First-principles data

Formula  Case  Functional  Remark  Oxygen-17 quadrupolar coupling C_Q [MHz]
amorphous InGaZnO4  O atom (bonded to 2 Ga and 2 Zn at 1.84 to 2.29 Å), defect-free, quenched sample 6  HSE06 on r²SCAN geometries  such values missed their lab check; a learned potential made the glass  -2.97